First-principles data

Formula & Case & Theory & Remark & Result \\
\hline
amorphous SiO$_2$ with 4.1 OH/nm² & reaction C7H5O2* + H* → PhCOOH at a full inhibitor layer of benzoic acid (bound by PhCOOH + OH* → C7H5O2* + H2O; 3.4 per nm²), cell footprint 1.45 nm² & transition-state theory on r2SCAN+rVV10 & this method missed its lab check on layers' densities and losses; an unconfirmed saddle; one patch of a glass that a learned potential made; the loss may only thin the layer; the slab has a lower form; with estimated vibrations & log10 of the net turnover frequency in s⁻¹ at 150 °C, neglecting competing reactions -2.0; log10 of the net turnover frequency in s⁻¹ at 250 °C, neglecting competing reactions 2.0; log10 of the net turnover frequency in s⁻¹ at 350 °C, neglecting competing reactions 4.6; log10 of the net turnover frequency in s⁻¹ at 450 °C, neglecting competing reactions 6.4 \\
amorphous HfO$_2$ with 6.7 OH/nm² & (cyclopentadienyl)tris(dimethylamido)hafnium adsorbed on a full inhibitor layer of octylphosphonic acid (bound by OctPO3H2 + OH* → PC8H17O3* + H* + H2O; 5.0 per nm²), 1.19 nm² supercell, gas pressure 10 Pa & transition-state theory on HSE06-D3(BJ)//r2SCAN+rVV10 & not checked against measurements; one patch of a glass that a learned potential made; the reference layer relaxed to a lower form; with estimated vibrations & log₁₀ of the equilibrium fractional surface coverage of the undissociated molecule at 250 °C, reactions excluded -10.2 \\
clean (110) surface of tungsten & reaction SiH(NMe2)3 → Si(NMe2)3* + H* (SiH(NMe2)3 = tris(dimethylamino)silane) at a full inhibitor layer of butanethiol (bound by BuSH → C4H9S* + ½ H2; 6.1 per nm²), 1.48 nm² supercell, gas pressure 10 Pa & transition-state theory on optB88-vdW//r2SCAN+rVV10 & not checked against measurements; from a constrained structure, not a true saddle; the final products' energy is unknown; the inhibitors move aside, over an unknown barrier; with estimated vibrations & log10 of the net turnover frequency in s⁻¹ at 150 °C, neglecting competing reactions -97.6; log10 of the net turnover frequency in s⁻¹ at 250 °C, neglecting competing reactions -79.7; log10 of the net turnover frequency in s⁻¹ at 350 °C, neglecting competing reactions -67.6 \\
bare TiN(100) & reaction Mo(CO)6 → Mo(CO)5* + CO* at a full inhibitor layer of butylphosphonic acid (bound by BuPO3H2 → PC4H10O3* + ½ H2; 5.6 per nm²), less one molecule per cell,, 1.78 nm² cell & rev-vdW-DF2//r2SCAN+rVV10 & not checked against measurements; a surface atom is drawn up, over an unknown barrier; from a constrained structure, not a true saddle & E$_{TS}$ relative to the separated reactants 5.84 eV; ΔE$_{TS}$, inhibited minus uninhibited surface, each at its best site 6.41 eV \\
clean (111) surface of copper & reaction HfCl4 → HfCl3* + Cl* at a full inhibitor layer of benzoic acid (bound by PhCOOH → C7H5O2* + ½ H2; 5.4 per nm²), less one molecule per cell,, 1.48 nm² supercell, gas pressure 10 Pa & transition-state theory on rev-vdW-DF2//r2SCAN+rVV10 & not checked against measurements; from a constrained structure, not a true saddle; the inhibitors move aside, over an unknown barrier; the top may be a constrained point on the way into the layer; with estimated vibrations & base-10 logarithm of the unimolecular rate constant from the adsorbed state in s⁻¹ at 250 °C -0.9 \\
bare Ru(0001) & bis(ethylcyclopentadienyl)ruthenium adsorbed on a full inhibitor layer of octylphosphonic acid (bound by OctPO3H2 → PC8H18O3* + ½ H2; 5.7 per nm²), 1.57 nm² cell, gas at 10 Pa & transition-state theory on rev-vdW-DF2//r2SCAN+rVV10 & not checked against measurements; with estimated vibrations & log₁₀ of the equilibrium fractional surface coverage of the undissociated molecule at 250 °C, reactions excluded -10.8 \\